Simulation summary

We ran r2SCAN+rVV10 on rev-vdW-DF2 geometries on an ordered monolayer of the carboxylic acid C7H6O2 (R-COOH → RCOO* + ½ H2, R = phenyl) on pristine (111) facet of Pd (molecules packed at 5.09 per nm², 2 to a cell) (remark: not checked against measurements; r2SCAN+rVV10's magnetism here may be an artefact) and found that its work function of the bare surface is 5.35 eV.
We ran optB88-vdW on rev-vdW-DF2 geometries on an ordered monolayer of the amine C4H11N (R-NH2 → RNH2*, R = butyl) on bare Ir(111) (3.93 molecules per nm², 1 per cell) (remark: not checked against measurements; noisy by about 0.05 eV) and found that its work function of the bare surface is 5.77 eV.
When an ordered monolayer of the phosphonic acid C8H19O3P (R-PO(OH)2 → RPO3H* + ½ H2, R = octyl) on pristine (10-10) facet of Ru (molecules packed at 3.49 per nm², 2 to a cell) is calculated with optB88-vdW on rev-vdW-DF2 geometries (remark: not checked against measurements; noisy by about 0.05 eV), the work function of the bare surface is 5.04 eV.
When an ordered monolayer of the carboxylic acid C12H24O2 (R-COOH → RCOO* + ½ H2, R = undecyl) on pristine (111) facet of Ag (molecules packed at 5.56 per nm², 2 to a cell) is calculated with optB88-vdW on rev-vdW-DF2 geometries (remark: not checked against measurements; noisy by about 0.05 eV), the work function of the bare surface is 4.79 eV.
When an ordered monolayer of the phosphonic acid C18H39O3P (R-PO(OH)2 → RPO3H* + ½ H2, R = octadecyl) on bare (100)-oriented TiN surface (molecules packed at 4.48 per nm², 2 to a cell) is calculated with optB88-vdW on rev-vdW-DF2 geometries (remark: not checked against measurements; noisy by about 0.05 eV), the work function of the bare surface is 3.18 eV.
We ran optB88-vdW on rev-vdW-DF2 geometries on an ordered monolayer of the amine C18H39N (R-NH2 → RNH2*, R = octadecyl) on bare (110)-oriented RuO2 surface (molecules packed at 5.1 per nm², 2 to a cell) (remark: not checked against measurements; r2SCAN+rVV10's magnetism here may be an artefact; noisy by about 0.05 eV) and found that its work function of the bare surface is 5.75 eV.
We ran optB88-vdW on rev-vdW-DF2 geometries on an ordered monolayer of the amine C4H11N (R-NH2 → RNH2*, R = butyl) on bare WC(0001), ending in W (molecules packed at 3.9 per nm², 2 to a cell) (remark: not checked against measurements; noisy by about 0.05 eV) and found that its work function of the bare surface is 5.10 eV.
When an ordered monolayer of the alkyne C12H5F17 (R-C≡CH → RCC* + ½ H2, R = 1H,1H,2H,2H-perfluorodecyl) on bare Au(111) (2.29 molecules per nm², 1 per cell) is calculated with optB88-vdW on rev-vdW-DF2 geometries (remark: not checked against measurements; noisy by about 0.05 eV; without the herringbone reconstruction), the work function of the bare surface is 5.50 eV.